DFT results

crystal & system & theory & average Si-Ge bond length to the surface before the kick [Å] & d(Si-Cl) within the group, prior to the kick [Å] & group Bader charge q_Bader before recoil [e] \\
\hline
2×1-reconstructed Si0.5Ge0.5(100) with one H on each dimer atom, modified by H-to-Cl replacement at 0.8 per nm² & recoil ejection of SiCl from the surface, 1.22 nm² cell, 0 K, initial velocity along the outward normal given to the whole SiCl unit, which is anchored by 3 Si-Ge bonds and whose Si sits 1.94 Å below the top atom & r²SCAN & 2.41 & 2.08 & 0.17 \\